Computed values

* In₂N₆Sc₃Y (P2/m, monoclinic), neutral scandium monovacancy (site 1 of 2), 24-atom cell: r²SCAN mean outward relaxation of the nearest neighbours around the defect 0.147 Å, maximum change in position of a host atom 0.159 Å
* AsMgRu (P6̄2m, hexagonal), neutral ruthenium monovacancy, 54-atom cell: r²SCAN mean outward relaxation of the nearest neighbours around the defect -0.016 Å, maximum change in position of a host atom 0.108 Å
* zircon-type ScAsO4 (I41/amd), neutral As vacancy, 36-atom cell: r²SCAN mean outward relaxation of the nearest neighbours around the defect -0.463 Å, maximum change in position of a host atom 1.671 Å
* HfMoO₄ (I4₁/amd, tetragonal), neutral antisite molybdenum on the hafnium sublattice, 24-atom cell: r²SCAN mean outward relaxation of the nearest neighbours around the defect -0.027 Å, maximum change in position of a host atom 0.028 Å